According to DFT (r2SCAN), O₂Os₂Ti₅ in I4/mmm, No. 139 has an energy advantage of parallel spin alignment over the best alternative arrangement of -30 meV per magnetic atom.

At the DFT (r2SCAN) level, VNiPt in Imm2 shows a volume per atom of 13 Å3/atom.

At the DFT-PBEsol level, BaC₃Sc₂Zr₂ in P2₁/m, No. 11 shows a formation enthalpy of -0.6 eV/atom.

According to DFT (r2SCAN), CoFeGa₂ in P4/mmm, No. 123 has a calculated energy band gap of 0.0 eV.